DFT results

r2SCAN meta-GGA run on tetragonal RaAl₆Ge₂ (space group #139) finished: ρ(300 K) = 16.0 micro-ohm cm
DFT (PBEsol) run on Sb2SiO5 (space group P21/c) finished: formation energy per atom = -1.87 eV per atom